According to HSE06-D3(BJ)//r2SCAN+rVV10, the reaction O-H* + Hf(OtBu)4 → O-Hf(OtBu)3* + tBuOH (Hf(OtBu)4 = tetrakis(tert-butoxo)hafnium) at a full inhibitor layer of bis(dimethylamino)dimethylsilane (bound by SiMe2(NMe2)2 + H* → SiC4H12N* + C2H7N; 2.1 per nm²) on amorphous SiO2 film surface with an areal OH density of 4.1/nm² (1.45 nm² supercell) (remark: not checked against measurements; one patch of a glass that a learned potential made; the slab has a lower form) has an ETS − E(separated reactants) of 0.87 eV, a final-state energy with products adsorbed, relative to reactants at infinite separation of 0.14 eV and an overall reaction energy, separated reactants to separated products of 0.16 eV.
According to optB88-vdW//r2SCAN+rVV10, the reaction HfCp2Cl2 → C10H9Cl2Hf* + H* (by C-H scission; HfCp2Cl2 = dichlorobis(cyclopentadienyl)hafnium) at a full inhibitor layer of (dimethylamino)trimethylsilane (bound by SiMe3(NMe2) → SiC5H14N* + ½ H2; 1.9 per nm²) on bare Ru(0001) surface (1.57 nm² supercell) (remark: not checked against measurements; an unconfirmed saddle; the inhibitors move aside, over an unknown barrier) has an ETS − E(separated reactants) of -0.23 eV, an activation barrier relative to the adsorbed state of 0.47 eV and a shift of the transition-state energy by the inhibitor, inhibited less uninhibited surface, each at its best site of 1.14 eV.
According to rev-vdW-DF2//r2SCAN+rVV10, the reaction [C5HF6O2]* + Ru(EtCp)2 → EtCp* + [C5HF6O2]Ru(EtCp) (Ru(EtCp)2 = bis(ethylcyclopentadienyl)ruthenium) at a full inhibitor layer of hexafluoroacetylacetone (enol) (bound by Hhfac + NH2* → C5HO2F6* + NH3; 1.7 per nm²), less one molecule per cell, on amorphous Si3N4 with 4.3 NH2 and 4.3 NH per nm² (1.16 nm² cell) (remark: not checked against measurements; from a constrained structure, not a true saddle; its edge-sharing tetrahedra may be unusually reactive; one patch of a glass that a learned potential made; the slab has a lower form) has an ETS − E(separated reactants) of 4.57 eV and an activation barrier relative to the adsorbed state of 5.65 eV.
At the optB88-vdW//r2SCAN+rVV10 level, the reaction O-H* + Ru(EtCp)2 → O-Ru(EtCp)* + EtCpH (Ru(EtCp)2 = bis(ethylcyclopentadienyl)ruthenium) at a full inhibitor layer of aniline (bound by aniline + OH* → C6H6N* + H2O; 4.5 per nm²) on amorphous Al2O3 film surface with an areal OH density of 7.2/nm² (1.11 nm² supercell) (remark: not checked against measurements; from a constrained structure, not a true saddle; one patch of a glass that a learned potential made; the slab has a lower form) shows an ETS − E(separated reactants) of 8.31 eV, an activation barrier relative to the adsorbed state of 9.19 eV and a shift of the transition-state energy by the inhibitor, inhibited less uninhibited surface, each at its best site of 7.77 eV.
At the optB88-vdW//r2SCAN+rVV10 level, the reaction Ru(EtCp)2 → C14H17Ru* + H* (by C-H scission; Ru(EtCp)2 = bis(ethylcyclopentadienyl)ruthenium) at a full inhibitor layer of ethanol (bound by EtOH → C2H5O* + ½ H2; 6.7 per nm²), less one molecule per cell, on bare W(110) surface (1.48 nm² supercell) (remark: not checked against measurements; the reference layer relaxed to a lower form) shows an ETS − E(separated reactants) of 0.95 eV, an activation barrier relative to the adsorbed state of 1.69 eV, a shift of the transition-state energy by the inhibitor, inhibited less uninhibited surface, each at its best site of 4.07 eV and a final-state energy with products adsorbed, relative to reactants at infinite separation of 0.28 eV.